TaYBa2F12 (C222), uniaxially strained by +1% along [010] / PBEsol / energy relative to the unstrained cell 0.167 meV/atom / uniaxial stress, positive in tension 0.362 GPa
Ta2Nb4AsP5 (Imm2), +1.5% biaxial strain in the (001) plane / PBEsol / energy relative to the unstrained cell 7.830 meV/atom / mean in-plane stress, positive in tension 5.471 GPa
GaAlSc2N4 (P3m1), uniaxially strained by -2.4% along [1-100] / PBEsol / energy relative to the unstrained cell 3.957 meV/atom / uniaxial stress, positive in tension -4.176 GPa
PHF2 (P2_12_12_1), (001) plane strained biaxially by -2.25%, remaining dimensions unchanged / PET-OMat-S+D3(BJ) (machine-learned potential) / energy relative to the unstrained cell 1.293 meV/atom / mean in-plane stress, positive in tension -0.756 GPa
ε-InSe (P-6m2), -1.5% biaxial strain in the (0001) plane / PBE+D4 / energy relative to the unstrained cell 3.184 meV/atom / mean in-plane stress, positive in tension -1.193 GPa
Sn3SiGe4 (Cm), (001) in-plane biaxial strain of +0.5% / PBEsol / energy relative to the unstrained cell 0.382 meV/atom / mean in-plane stress, positive in tension 0.481 GPa
NiHI (P6_3/mmc), uniaxially strained by -0.75% along [0001] / PET-OMAD-S (machine-learned potential) / energy relative to the unstrained cell 0.417 meV/atom / uniaxial stress, positive in tension -1.087 GPa
Zn2HfSr (P4/mmm), uniaxially strained by -2% along [001] / SevenNet-0 (machine-learned potential) / energy relative to the unstrained cell 1.099 meV/atom / uniaxial stress, positive in tension -0.744 GPa
NbTaLi2O6 (R-3), uniaxially strained by +0.5% along [11-20] / MACE-MPA-0 (machine-learned potential) / energy relative to the unstrained cell 0.187 meV/atom / uniaxial stress, positive in tension 1.095 GPa
AlIn6As4Sb3 (Imm2), (001) in-plane biaxial strain of +1% / LDA / energy relative to the unstrained cell 1.270 meV/atom / mean in-plane stress, positive in tension 0.701 GPa
CuNiIrRu (Pmm2), uniaxially strained by -1.5% along [100] / PET-OMat-S (machine-learned potential) / energy relative to the unstrained cell 3.158 meV/atom / uniaxial stress, positive in tension -5.339 GPa
MnSr2O4 (I4/mmm), (001) in-plane biaxial strain of -0.8% / CHGNet 0.3.0 (machine-learned potential) / energy relative to the unstrained cell 0.744 meV/atom / mean in-plane stress, positive in tension -1.122 GPa
Ge4ScBi3Te10 (Pm), (001) in-plane biaxial strain of +1.5% / PBEsol (remark: doubtful) / energy relative to the unstrained cell 4.157 meV/atom
TiZrBa2O6 (P4/mmm), uniaxially strained by +3% along [110] / rigid-ion Morse (force field) / energy relative to the unstrained cell 7.047 meV/atom / uniaxial stress, positive in tension 5.217 GPa
GaScO3 (P6_3/mmc), [0001] axis strained by +2%, remaining dimensions unchanged / PBEsol / energy relative to the unstrained cell 3.354 meV/atom / uniaxial stress, positive in tension 5.281 GPa
Ni3Co3Fe2 (Pmc2_1), shear strain of +3.6% between the [001] and [010] directions / EAM (force field) / energy relative to the unstrained cell 1.083 meV/atom / shear stress 0.910 GPa
V2W2CN3 (Pmm2), -1% biaxial strain in the (001) plane / MACE-MPA-0 (machine-learned potential) / energy relative to the unstrained cell 4.127 meV/atom / mean in-plane stress, positive in tension -7.036 GPa
BiSr3NaO6 (R-3c), uniaxially strained by -1.2% along [1-100] / PBE / energy relative to the unstrained cell 0.752 meV/atom / uniaxial stress, positive in tension -1.126 GPa
wurtzite InSb (P63mc), +0.75% shear strain between [1-100] and [11-20] / PBE / energy relative to the unstrained cell 0.076 meV/atom / shear stress 0.119 GPa
Pb5Se2Te3 (C2/m), (001) in-plane biaxial strain of +1% / MACE-MPA-0 (machine-learned potential) / energy relative to the unstrained cell 1.578 meV/atom / mean in-plane stress, positive in tension 0.748 GPa
PtPdSe4 (P21/c), +1.6% uniaxial strain along [001], other dimensions held / PBEsol / energy relative to the unstrained cell 3.033 meV/atom / uniaxial stress, positive in tension 3.004 GPa
cubic lanthanum aluminate, (001) in-plane biaxial strain of +1% / revPBE+D3(BJ) / energy relative to the unstrained cell 2.518 meV/atom / mean in-plane stress, positive in tension 3.666 GPa
Mo3WSe8 (P-6m2), shear strain of +1.5% between the [0001] and [11-20] directions / GFN1-xTB (tight binding) / energy relative to the unstrained cell 0.105 meV/atom / shear stress 0.122 GPa
In2PAs (R3m), (0001) in-plane biaxial strain of +3% / GFN1-xTB (tight binding) / energy relative to the unstrained cell 14.74 meV/atom / mean in-plane stress, positive in tension 2.847 GPa